Computed values

Within r²SCAN, copper tin phosphide (Cu2SnP2) (P-3m1, #164) is found to have an enthalpy of formation of -0.01 eV per atom.